Simulation summary

Task: estimate the r2SCAN on HSE06 geometries result for Y on Al's site next to a vacancy of N in wurtzite AlN [P63mc] (charge -1, spin 1, about Cs symmetry, nucleus: N with 4 Al at 1.91 to 1.95 Å and 1 Y at 2.89 Å, 2.89 Å from the atom with the most spin) (remark: the ground state is unsure; in a test radical the isotropic part was over 25% off the all-electron value).
Answer: ¹⁴N isotropic hyperfine coupling constant 11.8 MHz and dipolar hyperfine coupling T of ¹⁴N (A∥ = A$_{iso}$ + 2T) 0.96 MHz

Q: What does HSE give for a vacancy on the B sublattice neighboring a H interstitial defect in BN (boron nitride) [F$\bar{4}$3m, No. 216] (charge +1, spin 3/2, about C3v symmetry, nucleus: N with 1 H at 1.03 Å and 3 B at 1.56 Å, 2.78 Å from the atom with the most spin) (remark: a state with opposed spins is lower; not HSE06's ground state)?
A: The ¹⁴N isotropic hyperfine coupling constant is 1.52 MHz, the dipolar hyperfine coupling T of ¹⁴N (A∥ = A$_{iso}$ + 2T) is 1.53 MHz, the ¹⁴N nuclear quadrupole coupling constant is 1.72 MHz, the EFG asymmetry parameter η is 0.00, the local spin population from Voronoi analysis is 0.067 electrons and the s-orbital spin population in the atom's PAW sphere is 0.003 electrons.